At the r2SCAN level, Mg₅AuIn intermetallic (P4/mmm) shows an average Bader volume of Mg of 8.2 Å3, an average Bader volume of Au of 55.0 Å3 and an average Bader volume of In of 55.4 Å3.

According to r2SCAN, PdPaPN (P4/nmm) has an average Bader volume of Pa of 17.5 Å3, an average Bader volume of Pd of 15.8 Å3, an average Bader volume of P of 17.8 Å3 and an average Bader volume of N of 11.4 Å3.

At the r2SCAN level, TaNb₂W₅ intermetallic (I4/mmm) shows an average Bader volume of Ta of 14.3 Å3, an average Bader volume of Nb of 14.1 Å3 and an average Bader volume of W of 18.0 Å3.

At the r2SCAN level, HfAsSe (Immm) shows an average Bader volume of Hf of 13.3 Å3, an average Bader volume of As of 22.9 Å3 and an average Bader volume of Se of 24.3 Å3.